r2SCAN meta-GGA run on wurtzite aluminum nitride (P63mc), carbon interstitial, charge state -2 finished: on-site force constant of C (softest direction) = 17.7 eV/Å², on-site force constant of C (intermediate direction) = 22.5 eV/Å², on-site force constant of C (stiffest direction) = 43.5 eV/Å²
r2SCAN meta-GGA run on bixbyite indium oxide, carbon on the oxygen site, q = -1, 1 unpaired spin finished: on-site force constant of C (softest direction) = 8.1 eV/Å², on-site force constant of C (intermediate direction) = 12.9 eV/Å², on-site force constant of C (stiffest direction) = 21.9 eV/Å²
HSE06 hybrid DFT run on zinc blende boron nitride, carbon interstitial, q = +1, 1 unpaired spin (remark: from a small supercell, whose images affect the defect strongly) finished: on-site force constant of C (softest direction) = 19.6 eV/Å², on-site force constant of C (intermediate direction) = 41.4 eV/Å², on-site force constant of C (stiffest direction) = 91.2 eV/Å²
DFT (PBEsol) run on beta-gallium oxide (C2/m), carbon on the gallium site, Ga(tet) site, q = +1, relaxed off-site C configuration finished: on-site force constant of C (softest direction) = 17.6 eV/Å², on-site force constant of C (intermediate direction) = 60.2 eV/Å², on-site force constant of C (stiffest direction) = 65.1 eV/Å²